First-principles data

Formula; Space group; Functional; Shortest distance from Ca to its first shell of neighbours [Å]; Longest distance from Ca to its first shell of neighbours [Å]
Ca3WO6; P21/c; HSE06; 2.270; 2.755
Ca3Al2As4; C2/c; HSE06; 2.909; 3.755
Ca3Sr3GeO8; C2/m; r2SCAN; 2.374; 2.484
SrCa4O5; C2/m; r2SCAN; 2.352; 2.481